Calculated properties

We ran DFT-LDA on the (001) face of trirutile-type lithium hexafluorotitanate (8.9 Å film) and found that its electron affinity is 3.66 eV.